Simulation summary

r²SCAN, intrinsic part, bands filled at 300 K gives Pa2Te (space group #129) an unconventional spin Hall conductivity (r²SCAN, spin polarisation along the spin flow) of 273 ħ/e S/cm and a σSH (r2SCAN) of 56 ħ/e S/cm.

DFT-r2SCAN gives CaYTe2 (space group #129) a volume of 30.6 Å^3/atom.

DFT-r2SCAN gives In2Nb4O11 (space group #167) a net magnetic moment μ of 0.00 Bohr magnetons per atom.

DFT-r2SCAN predicts that K4Pr2TeSe2S4 (space group #3) (remark: 4f levels left out) has a calculated minimum direct energy gap of 1.10 eV and a calculated electronic band gap Eg with SOC included of 1.08 eV.

r²SCAN+U gives 2H-copper(I) chromite a shear modulus G of 57 GPa and a Young's modulus E of 155 GPa.

DFT-r2SCAN predicts that Sc8Co7Rh (space group Pm-3m) has a volume of 15.6 Å^3/atom.

DFT-r2SCAN predicts that Sr3Fe2Nb4O11 (space group #123) has a formation energy from the elements of -2.67 eV/atom.

DFT-r2SCAN predicts that MgPtBi (space group #216) has a bulk modulus of 92 GPa.

DFT-r2SCAN predicts that NaLiC12 (space group #187) has a crystallographic density Dx of 2.21 g/cm^3, an energy relative to competing phases of 11 meV/atom, a cohesive energy of 6.72 eV/atom and a DOS(EF) of 0.17 per eV per atom.

DFT-r2SCAN predicts that NiSi3P4 (space group #31) (element: P) has an average P 2p3/2 screening shift of 0.51 eV.

DFT-r2SCAN gives Li5Si2B12 (space group Cmcm) (no spin) a volume of 10.6 Å^3/atom.

rev-vdW-DF2 gives Y2N (space group R-3m) a formation energy from the elements of -1.22 eV/atom.